Formula  Space group  System  Method  Quadrupolar coupling constant C$_{Q}$ of ¹¹⁵In [MHz]  Voronoi spin population of the atom [electrons]
bixbyite In$_{2}$O$_{3}$  Ia$\bar{3}$, #206  Rh$_{\mathrm{In}}$ defect, charge +2, spin 1, on the In site with 6 O at a mean 2.18 Å, about Ci symmetry, nucleus: In with 6 O at 2.10 to 2.39 Å, 3.37 Å from the atom with the most spin, mean of 2 alike  DD-PBE0 on HSE06 geometries  -166  0.005